DFT results

According to harmonic transition-state theory on r2SCAN+rVV10//rev-vdW-DF2, the bond-breaking step HCOOH* → CHOH* + O* on bromine-precovered molybdenum (110), 5.3 Br nm⁻² (cell cross-section 1.12 nm^2) (remark: the same calculation in rev-vdW-DF2 missed its lab check on clean surfaces' barriers; the layer rearranges into a higher form than its reference, and a lower one may exist; an adsorbed state may be short-lived; the barrier may be too high, as the path starts above the reactants' lowest state) has a 300 °C reverse rate constant per site at unit coverages, log10(k/s⁻¹) of 0.1.
At the r2SCAN+rVV10 level, free-standing monolayer 1H-MoS2 with one S vacancy in the upper face (in a periodic sheet of 80 atoms) shows a total magnetic moment μ_tot (spin contribution) of 0.00 Bohr magnetons, a radius of the widest straight channel through the sheet (to the nuclei) of 1.77 Å and a largest displacement of an atom as the defect relaxes of 0.10 Å.
At the r2SCAN level, La3TlC in Pm-3m (r2SCAN lattice parameters and atomic positions) shows a Fermi velocity averaged over the Fermi surface of 3.34 ×10⁵ m/s.
According to HSE06 ΔSCF on r2SCAN+rVV10 geometries, a Br atom (in Br2Hf; bonded to Hf) of the adsorbed product of the step O-H* + O-HfBr3* → (O)2HfBr2* + HBr (earlier: HfBr4 binds at O-H and loses Br as HBr) on hydroxylated monoclinic HfO2(-111), with 2.3 terminal OH and 2.3 bridging OH per nm² (coverage 0.76 per nm²) (remark: its lab check passed, but had no case like this; the product may have lower forms) has a Br 3d5/2 core-electron binding energy (CEBE) from the adsorbate-free substrate's vacuum level on a scale anchored to one measured line of 73.92 eV.
According to DD-PBE0, an O vacancy holding two H in amorphous Ga-Zn oxide (Ga:Zn = 1:1) (mean over sites) (remark: a learned potential made the glass; not checked against measurements) has a lowest barrier for a single H hop between metal atoms, charge state 0 of 1.05 eV, a H2 formation barrier from two metal-bound H (lowest single hop, charge state 0) of 1.51 eV and a lowest single-step barrier from two metal-bound H atoms to one metal-bound H and a hydroxyl in charge state 0 of 1.63 eV.
At the LDA level, perovskite-type SrTiO3 ((001) epilayer with -2% biaxial strain, sp. gr. I4cm, pseudocubic a ≤ b) (remark: the same calculation in r2SCAN+rVV10 missed its lab check; the cell is polar, so this may be a frozen ferroelectric's response; r2SCAN+rVV10 missed a lab check of how strain shifts anatase's soft mode; omits the quantum motion that keeps real SrTiO3 non-polar) shows a soft-mode wavenumber along a of 151 1/cm, a soft-mode wavenumber along b of 151 1/cm, a soft-mode frequency ωs in the c direction of 149 1/cm, a relative weight of the soft mode in the phonon part of the permittivity (E ∥ a) of 0.30, a fraction of the b-axis ionic permittivity due to the soft mode of 0.30 and a ratio of the soft-mode dielectric strength to the ionic permittivity along c of 0.75.
At the PBEsol level, GdAlO3 perovskite in Pnma shows a static k value (at 0 K) of 17.5.
According to HSE06//r2SCAN+rVV10, HBr-treated amorphous InGaZnO4 (bare before treatment, 12.0 HBr/nm² adsorbed) (1.16 nm^2 surface supercell) (remark: a rebuilt layer, which a real surface needn't reach; one patch of a glass that a learned potential made) has a ΔE_vac vs. the unmodified surface (referenced to the potential deep in the slab) of 1.34 eV.
At the PBEsol level, randomly placed interstitial H atoms in NiAl in Pm-3m (11.8 per 100 lattice sites) shows a theoretical density of 5.90 g cm⁻³ and a volume change relative to the perfect crystal with the same number of lattice sites (uncertainty at least 0.5 percentage points) of 3.7 %.
At the PBEsol on r2SCAN+rVV10 geometries level, a substrate-free ZrO2 film with a thickness of 6 cation layers, cut parallel to the (001) plane of the polar Pca21 crystal (c-axis polarization, per 27 Å² cell: 1 extra OH⁻ on the positive side, 1 extra H⁺ on the negative side) (remark: not checked against measurements; rough, as the bare film leaves this phase) shows an E_ads per charge pair put on the faces of the bare film by taking up H2O (negative if favourable) of -1.379 eV.
According to HSE06, Ru substituting for Al (Ru_Al) in α-aluminum(III) oxide (total magnetic moment 1 μB for q = 0 and 0 μB for q = -1) (remark: such values missed their lab check) has a full width at half maximum of the emission band at 0 K for electron capture at charge 0 of 0.71 eV and a 0 K emission peak width (FWHM) for capture of a VBM hole by the -1 charge state of 0.73 eV.
According to HSE06, a vacancy of O in HfSiO4 in I41/amd (in its lowest form at each charge) (remark: the spin is unsure; not checked against measurements) has a (0/2−) thermodynamic transition level above the valence band edge of 6.35 eV, a dε(0/-2)/dP, referenced to the VBM of 15 meV/GPa and a linear pressure coefficient of E_CBM − ε(0/-2) of 10 meV/GPa.
At the RPBE//rev-vdW-DF2 level, the cleavage of adsorbed CH3OH into adsorbed CH3O and one H adatom on the Si-terminated (021) face of TiSi2 in the C49 structure (lattice constants ordered a < c < b) (remark: not checked against measurements) shows an energy of reaction with all species adsorbed separately of -1.12 eV.
According to r2SCAN, an interstitial H atom (H_i) in h-boron nitride in P6_3/mmc (at the measured lattice, charge +1, C3v symmetry, atom: the defect's H, with 1 N as neighbours) has a single-atom spring constant k_max along the stiffest direction with all other atoms clamped of 35.2 eV/Å², an on-site IFC (intermediate axis, other atoms fixed) of 3.67 eV/Å², an on-site IFC (softest axis, other atoms fixed) of 3.65 eV/Å² and a harmonic ZPE(H) − ZPE(D) of 89 meV.
According to PBEsol, Fe on Ga's site in wurtzite GaN in P63mc (neutral, 5 unpaired electrons) has a Fe self-force constant along the softest principal axis of 16.1 eV/Å², an on-site force constant of Fe along the intermediate principal axis of 16.5 eV/Å² and an on-site spring constant k_max of iron in the direction of greatest stiffness of 16.5 eV/Å².
At the transition-state theory on HSE06-D3(BJ)//r2SCAN+rVV10 level, the reaction O-H* + Hf(NMe2)4 → O-Hf(NMe2)3* + HNMe2 (Hf(NMe2)4 = tetrakis(dimethylamido)hafnium) at a full inhibitor layer of butylphosphonic acid (bound by BuPO3H2 + OH* → PC4H10O3* + H2O; 0.7 per nm²) on methylated amorphous SiO2 as a model for SiOCH, with 2.8 Si–CH3 nm⁻² and 1.4 OH nm⁻² (1.45 nm² supercell, gas pressure 10 Pa) (remark: not checked against measurements; from a constrained structure, not a true saddle; one patch of a glass that a learned potential made; the slab may have a lower form; the top may be a constrained point on the way into the layer; with estimated vibrations) shows a common logarithm of the net per-site reaction rate in s⁻¹ at 150 °C, competition from other reactions ignored of -1.8, a common logarithm of the net per-site reaction rate in s⁻¹ at 250 °C, competition from other reactions ignored of -2.5 and a common logarithm of the net per-site reaction rate in s⁻¹ at 350 °C, competition from other reactions ignored of -2.9.
At the ωB97M-V//ωB97X-D3(BJ) level, IrF6 + HI → IrF5I + HF (gas-phase protonolysis) (remark: this method missed its lab check on activation energies; strong spin-orbit coupling is left out) shows a transition-state enthalpy at 298 K (relative to the separated reactants, quartet path, step 1 of 2) of -2.2 kJ/mol.
According to PBEsol ΔSCF on HSE06 geometries, a Si atom (bonded to 4 Si at 2.30 to 2.53 Å; 1.3 Å into the Si from the interface) in a stack of Si2N2O on Si(001) (remark: atoms' shifts narrowly missed their lab check; one small model of the interface; the frozen core made Si's shifts 12% too large in test molecules) has a Si 2p core-electron binding energy shift (ΔCEBE), with the average inside the silicon set to zero of -0.17 eV, an initial-state ΔBE(Si 2p) vs. mean line in the Si interior of -0.17 eV and a final-state part of the Si 2p CLS (vs. Si interior mean) of 0.00 eV.
At the HISS level, interstitial molecular O2 in amorphous indium zinc oxide (In:Zn = 1:5) (at a site beside a void where it rests at charge 0 as a triplet O2 molecule, with O bonded to Zn at 2.27 Å, and O bonded to Zn at 2.34 Å, Zn at 2.50 Å, Fermi level at the conduction band minimum, against O2 gas) (remark: a learned potential made the glass; not checked against measurements, and a related check on crystals missed; without dispersion; one site in one model) shows an E^f (q = 0) of 1.54 eV, an E^f (q = -1) of -0.29 eV and an E^f (q = -2) of -1.00 eV.
At the scalar-relativistic r2SCAN level, an isolated system of one neutral sodium atom and one neutral tellurium atom (ΔE = E_pair − ΣE_atom, lowest electronic state identified) (remark: not checked against measurements; the basis may hold a barely bound electron too tightly) shows an interaction potential at an internuclear distance of 0.2 Å of 10205.2 eV and an interaction potential at an internuclear distance of 0.4 Å of 2074.0 eV.
According to HSE06 on r2SCAN geometries, an In atom (with a share of the trapped electrons; neighbours O at 2.08, 2.16, 2.17 and 2.57 Å; nearest metal Zn at 3.14 Å; 3.02 Å from the defect) at interstitial H (charge -1; as a hydroxyl; nearest metals Zn at 2.5 Å, Ga at 2.9 Å, In at 2.9 Å, Ga at 2.9 Å and In at 3.0 Å) in non-crystalline In–Ga–Zn oxide with [In]:[Ga]:[Zn] = 3:1:2 (remark: such values missed their lab check, which had only other elements; a learned potential made the glass; it may ionize in a larger cell; metals trap two of the electrons, and in HSE06 such forms are almost never as stable as charge +1) has a QCC C_Q for In-115 of -214 MHz and an asymmetry parameter η of the electric field gradient tensor of 0.45.
At the r2SCAN ΔSCF level, an O atom (bonded to 3 Al at 1.73 to 1.95 Å; 3.4 Å into the amorphous Al2O3 from the electrode's outer plane) in a stack of sandwich of non-crystalline Al2O3 between molybdenum (110) slabs enriched in oxygen by 6.2 atoms per nm² (remark: atoms' shifts narrowly missed their lab check; one small model of the interface; the stack has a lower, rebuilt form; the shift's zero is unsure by a few tenths of an eV) shows an O 1s XPS chemical shift referenced to the average binding energy of amorphous Al2O3 sites 3 to 5.5 Å from the metal of -0.46 eV.
At the HSE06 ΔSCF on r2SCAN+rVV10 geometries level, a C atom (in CHO2; bonded to H and 2 O) of reacted HCOOH (split into CHO2 (on Zn) and H (on O)) on fluorinated wurtzite ZnO(10-10), with 11.9 F per nm² (surface concentration Γ = 0.75 nm⁻²) (remark: its lab check passed, but had no case like this; the surface is metastable, as it has a lower form; other products may be lower; less sure, as electrons probably drifted into a level that the hole pulls down) shows a C 1s core-electron binding energy (CEBE) from the adsorbate-free substrate's vacuum level on a scale anchored to one measured line of 295.60 eV.
According to harmonic transition-state theory on rev-vdW-DF2, the reaction Ni(iPr-amd)2* → Ni(CH3CH(CH3)NC(CH2)NCH(CH3)CH3)(iPr-amd)* + H* on Ni/Si-terminated NiSi(111) precovered with 2.6 H per nm² (1.54 nm² cell, iPr-amd: N,N'-diisopropylacetamidinate) (remark: this method missed its lab check on clean surfaces' barriers; the surface itself rearranges; the layer rearranges into a higher form than its reference, and a lower one may exist; may be too fast, as any rise to the separated fragments isn't counted) has a log10 of the forward rate constant in s⁻¹ at 200 °C of 2.7, a log10 of the forward rate constant in s⁻¹ at 300 °C of 4.4 and a log10 of the forward rate constant in s⁻¹ at 400 °C of 5.6.